compound	theory	nearest-neighbour N_ads–Al_surf distance [Å]	N–H bond length in the adsorbate [Å]
NH on the (001) face of Al/Cu-terminated η2-CuAl in the b < c < a setting	rev-vdW-DF2	1.87	1.03